First-principles data

We ran transition-state theory on optB88-vdW//r²SCAN+rVV10 (no better than guessing on published processes) on the initial uptake of Hf(NO3)4 after the inhibitor butanethiol (100 Pa; a full layer wherever it stays) on bare Cu(111) as against amorphous SiO$_2$ with 4.1 × 10¹⁴ OH/cm² (gas-phase precursor at a pressure of 10 Pa) (remark: r2SCAN+rVV10 missed its lab check on sticking probabilities; first steps on ideal surfaces, not a film's selectivity; one patch of a glass that a learned potential made; the slab has a lower form; this approach missed its lab check on selectivity; uptake on Cu(111) may be too high) and found that its log10 of the Cu(111)/SiO$_2$ uptake rate ratio at 250 °C is -17.1.